Calculated properties

Ga₄AlAs₄Sb (space group Imm2, no. 44), -3.6% uniaxial strain along [001] | PBE | E(ε) − E(0): 6.695 meV atom⁻¹ | uniaxial stress (tension positive): -2.291 GPa
ScInGaN3 (space group Cm), +1.6% biaxial strain in the (100) plane | PET-OMAD-S (machine-learned potential) | E(ε) − E(0): 5.189 meV atom⁻¹ | mean in-plane normal stress in the tension-positive convention: 3.753 GPa